Li$_6$SnGe$_2$O$_9$ in C2 by r²SCAN → E$_f$ -2.10 eV per atom